Simulation summary

When PdSb2Ti6 [P-62m, #189] is calculated with r2SCAN, the average Ti Bader charge is 1.04 e, the average Pd Bader charge is -2.45 e and the average Sb Bader charge is -1.89 e. When C10H8AgClN2 [C2/c] is calculated with r2SCAN+rVV10, the first-order pressure coefficient of the electronic gap is -127 meV/GPa, the calculated volume deformation potential of the band gap a_V is 2.26 eV, the calculated volume deformation potential of the minimum direct band gap is 2.27 eV and the hydrostatic bulk modulus is 17.8 GPa.